Simulation summary

[DFT (PBEsol)] rutile TaO2 [P42/mnm]: DOS within ~0.2 eV of E_F = 0.397 states/eV per atom
[DFT (PBEsol)] Cr3C2 [Cmcm], +3% biaxial strain in the (001) plane: DOS within ~0.2 eV of E_F = 0.734 states/eV per atom, total energy per atom referenced to zero strain = 26.65 meV/atom, mean in-plane stress σ_∥ (positive = tensile) = 16.00 GPa
[revTPSS] Sc2FeAl4Ga2 [I4/mmm, no. 139]: DOS within ~0.2 eV of E_F = 0.504 states/eV per atom
[r2SCAN meta-GGA] Hf3NbC2Si2 [P3m1, no. 156], under uniaxial strain of +1.5% in the [1-100] direction: DOS within ~0.2 eV of E_F = 0.432 states/eV per atom, total energy per atom referenced to zero strain = 1.735 meV/atom, σ (uniaxial, tension positive) = 2.640 GPa